Computed values

r2SCAN+rVV10 run on rhombohedral strontium hafnium sulfide (SrHfS3) (R-3) finished: field gradient Vzz (Sr) = 1.75 ×10²¹ V/m², field gradient's asymmetry (Sr) = 0.00, quadrupole coupling size (Sr) = 12.9 MHz, highest NQR line (Sr) = 2.15 MHz, field gradient Vzz (Hf) = -7.55 ×10²¹ V/m², field gradient's asymmetry (Hf) = 0.00